Computed values

At the MGGAC level, a neutral vacancy on the Sc sublattice (V_Sc) (site 1 of 2) in Sc₂TaNbO₈ (space group C2, no. 5) (24-atom simulation cell) shows a total spin magnetic moment of the cell of 3 μ_B and a largest local spin magnetic moment μ_spin of 0.618 μ_B.
At the PBEsol level, a neutral vacancy on the N sublattice (V_N) in CrN₂ (chromium dinitride) (space group P6₃/mmc, no. 194) (54-atom simulation cell) (remark: doubtful: the moment doesn't fit the electron count, so bands are partly filled on this k-mesh) shows a total spin magnetic moment of the cell of 0.778 μ_B and a largest local spin magnetic moment μ_spin of 0.111 μ_B.
According to rev-vdW-DF2, a neutral vacancy on the W sublattice (V_W) in WMn₂Si (space group P4/mmm, no. 123) (32-atom simulation cell) (remark: doubtful) has a total spin magnetic moment of the cell of 6.074 μ_B.
According to AM05, Pd at the Mg position (Pd_Mg) in pyrite-type magnesium peroxide (substituted fraction x = 1/16) has a total spin magnetic moment of the cell of 1.998 μ_B and a largest local spin magnetic moment μ_spin of 1.174 μ_B.
At the PBEsol level, Cu at the Zn position (Cu_Zn) in Sc₄Co₃Zn (space group P4/mmm, no. 123) (substituted fraction x = 1/4) (remark: doubtful) shows a total spin magnetic moment of the cell of 1.016 μ_B.
According to PBEsol, P at the Se position (P_Se) (site 1 of 3) in K₂GeSe₃ (space group P1̄, no. 2) (substituted fraction x = 1/18) has a total spin magnetic moment of the cell of 1 μ_B and a largest local spin magnetic moment μ_spin of 0.382 μ_B.
According to r2SCAN, Te at the Br position (Te_Br) (1-fold site) in MgInBr₃ (space group Pnma, no. 62) (4.17% Te-doped) has a total spin magnetic moment of the cell of 1.001 μ_B and a largest local spin magnetic moment μ_spin of 0.296 μ_B.
At the r2SCAN level, Nb at the Sn position (Nb_Sn) in BeSnPAs (space group I2₁2₁2₁, no. 24) (substituted fraction x = 1/8) shows a total spin magnetic moment of the cell of 1 μ_B and a largest local spin magnetic moment μ_spin of 0.613 μ_B.
According to PBEsol, Mn at the Pt position (Mn_Pt) in PtN₂ (platinum pernitride) (space group Pa3̄, no. 205) (12.5% Mn-doped) has a total spin magnetic moment of the cell of 3 μ_B and a largest local spin magnetic moment μ_spin of 2.779 μ_B.
At the PBEsol level, Pb at the Y position (Pb_Y) in delafossite YCuO₂ (space group R3̄m, no. 166) (substituted fraction x = 1/7) shows a total spin magnetic moment of the cell of 0.998 μ_B and a largest local spin magnetic moment μ_spin of 0.110 μ_B.
According to PBEsol, a neutral vacancy on the P sublattice (V_P) in Al₅NP₄ (space group I4̄, no. 82) (30-atom simulation cell) has a total spin magnetic moment of the cell of 0.997 μ_B and a largest local spin magnetic moment μ_spin of 0.053 μ_B.
At the r2SCAN level, Se at the Br position (Se_Br) (3-fold site) in Cs₃Li₂Br₅ (space group Cm, no. 8) (substituted fraction x = 1/15) shows a total spin magnetic moment of the cell of 1 μ_B and a largest local spin magnetic moment μ_spin of 0.566 μ_B.
According to LDA, a neutral vacancy on the Mg sublattice (V_Mg) (site 2 of 2) in Mg₂ScSbO₆ (space group R3, no. 146) (40-atom simulation cell) has a total spin magnetic moment of the cell of 2 μ_B and a largest local spin magnetic moment μ_spin of 0.287 μ_B.
At the r²SCAN+rVV10 level, a neutral Sn-on-S antisite (site 5 of 8) in Ti2SnPtS8 (space group P3m1) (36-atom cell) shows a total spin magnetic moment of the cell of 0.001 μ_B and a largest local spin magnetic moment μ_spin of 0.000 μ_B.
At the SCAN+rVV10 level, Cu at the Cr position (Cu_Cr) in WMo₂Cr (space group F4̄3m, no. 216) (substituted fraction x = 1/8) (remark: doubtful: the moment doesn't fit the electron count, so bands are partly filled on this k-mesh) shows a total spin magnetic moment of the cell of 1.104 μ_B and a largest local spin magnetic moment μ_spin of 0.555 μ_B.
At the optPBE-vdW level, a neutral vacancy on the Ni sublattice (V_Ni) in Ta₂Pd₉Ni (space group P4/mmm, no. 123) (48-atom simulation cell) (remark: doubtful) shows a total spin magnetic moment of the cell of 2.182 μ_B.